Relaxed structures from a DFT study of the aqueous cleavage of the Si-Ge bond of Si(OH)3-Ge(GeH3)3 (a cluster model of SiGe) by water; 3 further explicit waters

They can include metastable forms and fragments. Learned potentials proposed many of the starting structures.

The reactants' complex (4 Ge, 20 H, 7 O and 1 Si atoms, singlet), relaxed in B3LYP-D4 in a continuum of water:
32
pbc="F F F"
O -2.753 0.44 -0.033
Si -1.397 -0.419 -0.355
O -1.867 -1.988 -0.236
O -0.916 -0.051 -1.899
Ge 0.39 0.1 1.146
Ge -0.496 1.102 3.186
Ge 1.665 -1.898 1.721
Ge 1.933 1.695 0.134
O -2.142 3.071 0.019
O -0.838 2.686 -2.378
O 1.344 -1.457 -2.358
O 0.133 -3.659 -1.121
H -2.623 1.424 0.039
H -1.201 -2.664 -0.508
H -0.065 -0.491 -2.175
H -1.623 0.239 3.795
H 0.609 1.264 4.253
H -1.077 2.503 2.893
H 2.572 -1.639 2.945
H 0.733 -3.082 2.061
H 2.57 -2.332 0.548
H 1.27 3.075 -0.063
H 2.419 1.195 -1.244
H 3.178 1.894 1.028
H -1.633 3.068 -0.829
H -1.477 3.183 0.717
H -1.411 2.895 -3.131
H -0.849 1.702 -2.313
H 1.06 -2.296 -1.929
H 2.015 -1.084 -1.765
H 0.624 -4.112 -0.416
H -0.146 -4.363 -1.729

The products' complex (4 Ge, 20 H, 7 O and 1 Si atoms, singlet), relaxed in B3LYP-D4 in a continuum of water:
32
pbc="F F F"
O -2.181 -0.474 1.75
Si -1.335 -1.869 1.573
O -1.605 -2.647 0.176
O -1.947 -2.756 2.811
Ge -0.223 1.348 -1.292
Ge -1.83 3.073 -1.912
Ge 0.948 2.007 0.739
Ge 1.345 0.966 -3.119
O 1.16 -0.229 3.819
O 2.093 -1.648 -0.343
O 0.277 -1.612 1.707
O 0.06 -2.542 -1.919
H 0.878 0.693 3.7
H -1.003 0.043 -1.023
H -1.684 -3.686 2.873
H -2.863 3.302 -0.787
H -2.599 2.689 -3.196
H -1.104 4.409 -2.173
H 2.161 1.096 1.018
H 0.012 1.956 1.967
H 1.465 3.456 0.597
H 2.643 0.295 -2.62
H 0.72 0.058 -4.201
H 1.729 2.307 -3.78
H -1.925 0.282 1.2
H 0.74 -0.51 4.648
H 0.866 -2.19 -1.461
H 2.313 -0.728 -0.557
H 1.487 -1.588 0.433
H 0.606 -1.102 2.498
H -0.213 -1.83 -2.518
H -0.992 -2.571 -0.608

An intermediate (4 Ge, 20 H, 7 O and 1 Si atoms, singlet), relaxed in B3LYP-D4 in a continuum of water:
32
pbc="F F F"
O 0.792 -1.818 -0.875
Si 1.169 -1.004 0.907
O 2.651 -0.626 0.189
O 0.829 -2.561 1.418
Ge -0.64 0.556 0.61
Ge 0.025 2.779 1.384
Ge -1.637 0.941 -1.586
Ge -2.453 -0.189 2.069
O 1.337 -0.428 -3.086
O -1.685 -2.877 -0.878
O 1.575 -0.485 2.51
O 2.519 1.525 -1.587
H -0.121 -2.214 -0.927
H 3.3 -0.312 0.839
H 0.867 -2.645 2.383
H 0.866 3.503 0.305
H 0.894 2.698 2.662
H -1.19 3.681 1.699
H -0.741 1.846 -2.463
H -2.992 1.67 -1.421
H -1.91 -0.353 -2.383
H -2.987 -1.573 1.626
H -3.652 0.787 2.055
H -1.982 -0.333 3.534
H 0.552 -0.139 -3.576
H 0.937 -1.273 -1.702
H -2.202 -2.372 -1.527
H -2.073 -2.629 -0.022
H 1.713 0.393 -2.683
H 1.729 0.463 2.63
H 2.61 0.822 -0.904
H 1.902 2.166 -1.199

An intermediate (4 Ge, 20 H, 7 O and 1 Si atoms, singlet), relaxed in B3LYP-D4 in a continuum of water:
32
pbc="F F F"
O 1.685 0.688 -2.771
Si 1.917 -0.665 -1.927
O 3.148 -1.56 -2.486
O 0.655 -1.677 -1.842
Ge -1.686 -0.259 0.134
Ge -3.854 -1.282 0.77
Ge -0.49 -0.881 2.219
Ge -2.244 2.021 0.942
O -0.763 1.689 -2.65
O 3.045 -1.699 1.453
O 2.322 -0.147 -0.366
O 1.686 2.073 0.523
H 0.773 1.105 -2.781
H 4.005 -1.148 -2.671
H -0.15 -1.325 -1.379
H -4.377 -0.96 2.202
H -3.824 -2.837 0.703
H -5.018 -0.873 -0.179
H 0.65 0.11 2.592
H -1.344 -1.002 3.517
H 0.233 -2.262 2.11
H -0.98 2.939 0.989
H -2.857 2.154 2.369
H -3.226 2.788 0.011
H -1.293 1.506 -3.442
H -1.147 1.111 -1.954
H 2.253 -2.114 1.84
H 3.58 -2.433 1.107
H 2.037 0.811 0.012
H 2.624 -0.807 0.397
H 1.918 2.775 -0.107
H 0.724 2.162 0.665

An intermediate (4 Ge, 20 H, 7 O and 1 Si atoms, singlet), relaxed in B3LYP-D4 in a continuum of water:
32
pbc="F F F"
O -1.905 1.275 -1.772
Si -2.209 2.001 -0.342
O -1.183 3.213 0.024
O -3.716 2.599 -0.514
Ge 0.607 -1.007 -1.112
Ge -1.436 -2.413 -0.933
Ge 1.843 -2.562 -2.596
Ge 1.58 -1.859 1.01
O 1.897 1.754 1.991
O -2.097 0.918 0.9
O -0.258 0.928 2.886
O 1.351 2.233 -0.459
H -1.105 0.704 -1.795
H -0.227 3.014 -0.107
H -4.122 3.091 0.215
H -2.44 -1.845 0.121
H -2.264 -2.469 -2.249
H -1.255 -3.903 -0.514
H 3.346 -2.182 -2.743
H 1.858 -4.062 -2.176
H 1.299 -2.564 -4.055
H 2.048 -3.346 1.015
H 2.838 -1.06 1.475
H 0.602 -1.764 2.22
H 2.529 1.011 2.03
H 1.748 1.964 0.996
H -0.935 0.94 2.16
H -2.396 0.004 0.749
H -0.126 -0.015 3.087
H 0.957 1.39 2.384
H 1.166 1.344 -0.866
H 2.005 2.668 -1.031
